DFT-r2SCAN run on IrAl (#221), Cu diffusion via vacancies, substitutional on the Al site, paired with V_Al (remark: not checked against measurements; the ideal crystal is unstable in this method; an upper bound; activation energies built on it missed their lab check) finished: migration barrier (in all three dimensions) = 2.48 eV, top of the highest hop in which the guest moves (above the lowest guest-vacancy pair) = 2.28 eV
RPBE on r2SCAN geometries run on ruthenium (#194), Ir diffusion via vacancies, substitutional on the Ru site, paired with V_Ru (remark: not checked against measurements) finished: migration barrier (within the (001) plane) = 2.35 eV, upper bound on the migration barrier (in all three dimensions) = 2.45 eV, top of the highest hop in which the guest moves (above the lowest guest-vacancy pair) = 2.35 eV, solute-vacancy binding energy (positive if they attract) = 0.09 eV
PBEsol on r2SCAN geometries run on hafnium nitride (#225), Rhᵢ diffusion (remark: not checked against measurements) finished: migration barrier (in all three dimensions) = 0.73 eV, solution energy at the highest saddle (against bulk Rh) = 9.30 eV, energy of the true interstitial above the lowest form, where it takes a host atom's site = 0.52 eV, migration barrier as a true interstitial, never resting on a host atom's site = 0.21 eV
RPBE on r2SCAN geometries run on NiSi2 (Fm-3m), Mo migration by the interstitial mechanism (remark: not checked against measurements; a lower path may be missing) finished: migration barrier (in all three dimensions) = 4.95 eV, solution energy at the highest saddle (against bulk Mo) = 4.98 eV
RPBE run on diffusion of the interstitial O along the coincidence interface of Al3Sc(111) with N-terminated wurtzite AlN(000-1), matched at 4:13 surface cells, rotated by 13.9°, AlN strained by 3.2% and 3.2% (remark: the same calculation in r2SCAN missed its lab check; an idealized interface) finished: migration barrier (along [10-1]) = 0.93 eV, migration barrier (along [-12-1]) = 0.93 eV, migration barrier in the easiest direction minus the bulk's = 0.41 eV, migration barrier in the easiest direction minus the bulk's, plus the segregation energy = -1.24 eV
optB86b-vdW on r2SCAN geometries run on molybdenum mononitride (#62), Cdᵢ diffusion, b < c < a (remark: not checked against measurements; the perfect host can distort, which makes this less sure) finished: migration barrier (along [010]) = 2.60 eV, migration barrier (within the (001) plane) = 2.84 eV, migration barrier (in all three dimensions) = 2.84 eV, solution energy at the highest saddle (against bulk Cd) = 13.50 eV, energy of the true interstitial above the lowest form, where it takes a host atom's site = 2.00 eV, migration barrier as a true interstitial, never resting on a host atom's site = 1.08 eV
optB86b-vdW on r2SCAN geometries run on TaB2 (P6/mmm), Sb migration by the interstitial mechanism (remark: not checked against measurements) finished: migration barrier (within the (001) plane) = 1.86 eV, upper bound on the migration barrier (in all three dimensions) = 4.46 eV, solution energy at the highest saddle (against bulk Sb) = 15.81 eV
PBEsol on r2SCAN geometries run on hafnium (#194), Rh diffusion via vacancies, substitutional on the Hf site, paired with V_Hf (remark: not checked against measurements) finished: migration barrier (within the (001) plane) = 0.78 eV, upper bound on the migration barrier (in all three dimensions) = 0.78 eV, top of the highest hop in which the guest moves (above the lowest guest-vacancy pair) = 0.78 eV, solute-vacancy binding energy (positive if they attract) = 0.11 eV
PBEsol on r2SCAN geometries run on Ta₂AlC (#194), Osᵢ diffusion (remark: not checked against measurements) finished: migration barrier (within the (001) plane) = 0.63 eV, upper bound on the migration barrier (in all three dimensions) = 6.95 eV, solution energy at the highest saddle (against bulk Os) = 2.46 eV
optB86b-vdW on r2SCAN geometries run on niobium trialuminide (#139), Be diffusion via vacancies, substitutional on the Al site, paired with V_Al (remark: not checked against measurements; activation energies built on it missed their lab check) finished: migration barrier (within the (001) plane) = 1.12 eV, upper bound on the migration barrier (in all three dimensions) = 1.12 eV, top of the highest hop in which the guest moves (above the lowest guest-vacancy pair) = 1.12 eV
optB86b-vdW on r2SCAN geometries run on Ta2C (P-3m1), Li migration by the vacancy mechanism, on Ta's site, paired with a vacancy of Ta (remark: not checked against measurements; activation energies built on it missed their lab check) finished: migration barrier (within the (001) plane) = 3.46 eV, upper bound on the migration barrier (in all three dimensions) = 5.89 eV, top of the highest hop in which the guest moves (above the lowest guest-vacancy pair) = 2.32 eV
DFT-r2SCAN run on Ag (Fm-3m), Co migration by the vacancy mechanism, on Ag's site, paired with a vacancy of Ag (remark: not checked against measurements) finished: migration barrier (in all three dimensions) = 0.67 eV, top of the highest hop in which the guest moves (above the lowest guest-vacancy pair) = 0.67 eV, solute-vacancy binding energy (positive if they attract) = 0.00 eV
DFT-r2SCAN run on anatase titanium dioxide (#141), Znᵢ diffusion, path: the lowest for long-range travel, charge +2 (remark: not checked against measurements) finished: migration barrier = 0.65 eV, migration volume (positive if pressure raises the barrier) = 2.2 Å³, slope of the migration barrier with tensile biaxial strain in the (001) plane = 60 meV/%, slope of the migration barrier with tensile strain under uniaxial stress along [100] (minimum over orientations) = -56 meV/%, slope of the migration barrier with tensile strain under uniaxial stress along [100] (maximum over orientations) = 105 meV/%
DFT-r2SCAN run on diffusion of the pair of substitutional S and a vacancy on Ni sites in bulk NiAl (remark: this method missed its lab check) finished: migration barrier = 2.88 eV
PBEsol on r2SCAN geometries run on VN (P-6m2), Ag migration by the vacancy mechanism, on V's site, paired with a vacancy of V (remark: not checked against measurements; a structure wasn't relaxed in its final electronic state; activation energies built on it missed their lab check) finished: migration barrier (within the (001) plane) = 2.87 eV, upper bound on the migration barrier (in all three dimensions) = 3.03 eV, top of the highest hop in which the guest moves (above the lowest guest-vacancy pair) = 1.82 eV
DFT-r2SCAN run on ditantalum nitride (#162), Geᵢ diffusion (remark: not checked against measurements; a lower, disordered structure isn't counted) finished: migration barrier (within the (001) plane) = 1.84 eV, migration barrier (in all three dimensions) = 2.41 eV, solution energy at the highest saddle (against bulk Ge) = 7.15 eV, energy of the true interstitial above the lowest form, where it takes a host atom's site = 0.53 eV, migration barrier as a true interstitial, never resting on a host atom's site = 1.32 eV
DFT-r2SCAN run on diffusion of the interstitial H along the Σ5 (001) twist grain boundary in diamond-cubic Si, with charge -1 (remark: not checked against measurements; no finite-size charge correction) finished: migration barrier (along [310]) = 0.81 eV
RPBE on r2SCAN geometries run on Ni2Si (Pnma), Ru migration by the vacancy mechanism, on Ni's site, paired with a vacancy of Ni, axes b < a < c (remark: not checked against measurements; activation energies built on it missed their lab check) finished: migration barrier (along [010]) = 1.33 eV, upper bound on the migration barrier (within the (100) plane) = 2.10 eV, upper bound on the migration barrier (in all three dimensions) = 2.39 eV, top of the highest hop in which the guest moves (above the lowest guest-vacancy pair) = 1.33 eV
DFT-r2SCAN run on molybdenum monocarbide (#187), Au diffusion via vacancies, substitutional on the Mo site, paired with V_Mo (remark: not checked against measurements; activation energies built on it missed their lab check) finished: migration barrier (within the (001) plane) = 3.63 eV, upper bound on the migration barrier (in all three dimensions) = 4.07 eV, top of the highest hop in which the guest moves (above the lowest guest-vacancy pair) = 2.97 eV
DFT-r2SCAN run on CaF2 (Fm-3m), Pt migration by the interstitial mechanism, path: the lowest for long-range travel, charge 0 (remark: not checked against measurements) finished: migration barrier = 0.79 eV
PBEsol on r2SCAN geometries run on ruthenium aluminide (#221), vanadium diffusion via vacancies, substitutional on the Al site, paired with V_Al (remark: not checked against measurements; a lower, disordered structure isn't counted; a lower path may be missing; activation energies built on it missed their lab check) finished: migration barrier (in all three dimensions) = 3.56 eV, top of the highest hop in which the guest moves (above the lowest guest-vacancy pair) = 3.56 eV
PBEsol on r2SCAN geometries run on hafnium carbide (#225), Ti diffusion via vacancies, substitutional on the Hf site, paired with V_Hf (remark: not checked against measurements; a lower path may be missing; activation energies built on it missed their lab check) finished: migration barrier (in all three dimensions) = 5.74 eV, top of the highest hop in which the guest moves (above the lowest guest-vacancy pair) = 5.74 eV
DFT-r2SCAN run on V2N (P-31m), Li migration by the interstitial mechanism (remark: not checked against measurements) finished: migration barrier (in all three dimensions) = 0.98 eV, solution energy at the highest saddle (against bulk Li) = 4.82 eV
DFT-PBEsol run on diffusion of the interstitial O along the (103)[010] symmetric tilt grain boundary in C11b WSi2 (remark: not checked against measurements) finished: migration barrier (along [010]) = 0.59 eV, migration barrier (along [-301]) = 1.87 eV, migration barrier in the easiest direction minus the bulk's = -0.38 eV, migration barrier in the easiest direction minus the bulk's, plus the segregation energy = -1.67 eV
optB86b-vdW on r2SCAN geometries run on Ti₂AlN (#194), Rh diffusion via vacancies, substitutional on the Al site, paired with V_Al (remark: not checked against measurements; activation energies built on it missed their lab check) finished: migration barrier (within the (001) plane) = 0.80 eV, top of the highest hop in which the guest moves (above the lowest guest-vacancy pair) = 0.68 eV
PBEsol on r2SCAN geometries run on Ta4N5 (I4/m), Ga migration by the interstitial mechanism (remark: not checked against measurements; a lower path may be missing) finished: migration barrier (along [001]) = 4.29 eV, upper bound on the migration barrier (in all three dimensions) = 5.07 eV, solution energy at the highest saddle (against bulk Ga) = 7.11 eV
DFT-r2SCAN run on cubic yttrium oxide (#206), Laᵢ diffusion, path: the lowest for long-range travel, charge +3 (remark: not checked against measurements) finished: migration barrier = 1.97 eV, migration volume (positive if pressure raises the barrier) = 7.1 Å³, slope of the migration barrier with tensile biaxial strain in the (001) plane (minimum over orientations) = -190 meV/%, slope of the migration barrier with tensile biaxial strain in the (001) plane (maximum over orientations) = 6 meV/%, slope of the migration barrier with tensile strain under uniaxial stress along [110] (minimum over orientations) = -100 meV/%, slope of the migration barrier with tensile strain under uniaxial stress along [110] (maximum over orientations) = 24 meV/%
DFT-PBEsol run on diffusion of the interstitial B along the (103)[010] symmetric tilt grain boundary in C11b MoSi2 (remark: not checked against measurements) finished: migration barrier (along [010]) = 2.70 eV, migration barrier (along [-301]) = 2.73 eV, migration barrier in the easiest direction minus the bulk's = 0.75 eV, migration barrier in the easiest direction minus the bulk's, plus the segregation energy = 0.18 eV
optB86b-vdW on r2SCAN geometries run on tantalum disilicide (#180), Zr diffusion via vacancies, substitutional on the Ta site, paired with V_Ta (remark: not checked against measurements; an upper bound; activation energies built on it missed their lab check) finished: migration barrier (along [001]) = 5.47 eV, upper bound on the migration barrier (in all three dimensions) = 5.51 eV, top of the highest hop in which the guest moves (above the lowest guest-vacancy pair) = 4.54 eV
optB86b-vdW on r2SCAN geometries run on niobium disilicide (#180), Be diffusion via vacancies, substitutional on the Si site, paired with V_Si (remark: not checked against measurements; activation energies built on it missed their lab check) finished: migration barrier (within the (001) plane) = 0.81 eV, upper bound on the migration barrier (in all three dimensions) = 1.02 eV, top of the highest hop in which the guest moves (above the lowest guest-vacancy pair) = 0.81 eV
DFT-r2SCAN run on diffusion of the pair of substitutional Cl and a vacancy on N sites in bulk rock-salt TiN (remark: not checked against measurements) finished: migration barrier = 3.72 eV